DFT results

La3Sn in Pm-3m was studied in r2SCAN+rVV10, where its main component V$_{zz}$ of the lanthanum EFG tensor equals 14.50 10²¹ V/m², its η$_{Q}$(La) equals 0.00 and its highest zero-field ¹³⁹La quadrupole resonance frequency equals 15.48 MHz.